Simulation summary

With SOGGA, we obtain for a neutral S interstitial in NbWMoS6 (space group P3m1) (36-atom cell, from the pure elements) (remark: doubtful: it includes the strain energy of another functional's geometry) a formation enthalpy of 1.69 eV.
With r2SCAN+D3(BJ)-ATM+SOC, we obtain for a neutral S vacancy (next to 1 Cd and 3 Zn) in Cd2Zn4S3Te3 (space group P3m1) (48-atom cell, from the pure elements) (remark: doubtful: it includes the strain energy of another functional's geometry) a formation enthalpy of 3.37 eV.
With DFT-PBEsol, we obtain for a neutral Si vacancy in AuCu2SiS4 (space group I-42m) (32-atom cell, from the pure elements) a formation enthalpy of 3.66 eV.
Calculations on a neutral platinum-on-aluminum antisite defect (site 2 of 3) in tetragonal Sr2Pt3PdAl4 (space group #115) (30-site supercell, all Δμ = 0 relative to the elemental phases) with MACE-MPA-0 (machine-learned potential) yield a formation enthalpy of 0.76 eV.
With DFT-r2SCAN, we obtain for a neutral gallium-on-arsenic antisite defect (site 2 of 3) in trigonal Ga5AlAs6 (space group #157) (36-site supercell, all Δμ = 0 relative to the elemental phases) a formation enthalpy of 2.56 eV.
With DFT-r2SCAN, we obtain for a neutral gold self-interstitial in tetragonal Yb5Au3 (space group #140) (supercell of 32 atoms, under ytterbium-rich conditions) (remark: doubtful) a formation enthalpy of 1.74 eV.
Calculations on a neutral sulfur vacancy (site 1 of 3) in trigonal NbW3S3Se5 (space group #156) (36-site supercell, all Δμ = 0 relative to the elemental phases) with DFT-HSE06 (remark: doubtful: it includes the strain energy of another functional's geometry) yield a formation enthalpy of 3.68 eV.
Calculations on a neutral selenium vacancy in cubic YPd3Se4 (space group #223) (32-site supercell, all Δμ = 0 relative to the elemental phases) with PET-OMAD-S (machine-learned potential) yield a formation enthalpy of 2.62 eV.
With DFT-PBEsol, we obtain for a neutral antimony vacancy in cubic Cu3SbSe4 (space group #215) (32-site supercell, all Δμ = 0 relative to the elemental phases) a formation enthalpy of 1.86 eV.
With vdW-DF2, we obtain for a neutral phosphorus-on-aluminum antisite defect (site 4 of 4) in trigonal Ga2Al4N5P (space group #156) (36-site supercell, all Δμ = 0 relative to the elemental phases) (remark: doubtful: it includes the strain energy of another functional's geometry) a formation enthalpy of 6.16 eV.
Calculations on a neutral magnesium-on-bismuth antisite defect in cubic Mg6Bi2N (space group #225) (36-site supercell, all Δμ = 0 relative to the elemental phases) with PET-OMAD-S (machine-learned potential) yield a formation enthalpy of 1.14 eV.
Calculations on a neutral Pt vacancy in BaRhPt2Ga4 (space group R-3m) (32-atom cell, from the pure elements) with MS-B86bl (remark: doubtful: it includes the strain energy of another functional's geometry) yield a formation enthalpy of 2.07 eV.
Calculations on a neutral iridium vacancy in tetragonal TaIr2Cu (space group #139) (32-site supercell, all Δμ = 0 relative to the elemental phases) with DFT-PBEsol yield a formation enthalpy of 2.66 eV.
With DFT-PBEsol, we obtain for a neutral O vacancy in PtPbAsO6 (space group P312) (27-atom cell, from the pure elements) a formation enthalpy of 1.91 eV.
With rMS-RPBEl, we obtain for a neutral iodine vacancy in monoclinic Ba4Se2IBr (space group #10) (32-site supercell, all Δμ = 0 relative to the elemental phases) (remark: doubtful: it includes the strain energy of another functional's geometry) a formation enthalpy of 2.79 eV.
With DFT-HSE06, we obtain for a neutral F interstitial in Ge3Si3N8 (space group P-6) (28-atom cell, from the pure elements) (remark: doubtful: it includes the strain energy of another functional's geometry) a formation enthalpy of 0.44 eV.
With r2SCAN-L, we obtain for a neutral scandium self-interstitial in cubic Ba2ScHfO6 (space group #225) (30-site supercell, all Δμ = 0 relative to the elemental phases) (remark: doubtful: it includes the strain energy of another functional's geometry) a formation enthalpy of -5.38 eV.
With PET-OMAD-S (machine-learned potential), we obtain for a neutral In vacancy in AgIn2 (space group Fm-3m) (24-atom cell, In-rich) a formation enthalpy of 1.12 eV.
Calculations on a neutral sulfur vacancy in tetragonal ordered In0.5Al0.5S (space group #140) (32-site supercell, all Δμ = 0 relative to the elemental phases) with DFT (LDA) (remark: doubtful: it includes the strain energy of another functional's geometry) yield a formation enthalpy of 3.58 eV.
Calculations on neutral interstitial hydrogen in orthorhombic MgTa2N4 (space group #63) (42-site supercell, all Δμ = 0 relative to the elemental phases) with PET-OMat-S (machine-learned potential) yield a formation enthalpy of -0.15 eV.
Calculations on a neutral indium-on-aluminum antisite defect (site 2 of 5) in monoclinic InAl7PAs7 (space group #8) (32-site supercell, all Δμ = 0 relative to the elemental phases) with DFT-PBEsol yield a formation enthalpy of 0.66 eV.
Calculations on a neutral nitrogen vacancy in hexagonal nickel nitride (supercell of 24 atoms, under nitrogen-rich conditions) with DFT-PBEsol yield a formation enthalpy of 0.87 eV.
With MACE-MPA-0 (machine-learned potential), we obtain for a neutral rhodium vacancy (site 2 of 3) in monoclinic Rh5NiIn6 (space group #10) (24-site supercell, all Δμ = 0 relative to the elemental phases) (remark: doubtful) a formation enthalpy of 0.70 eV.
Calculations on a neutral Al vacancy (site 2 of 2) in Ir5GaAl4 (space group P4/mmm) (40-atom cell, from the pure elements) with DFT-PBEsol (remark: doubtful) yield a formation enthalpy of 1.87 eV.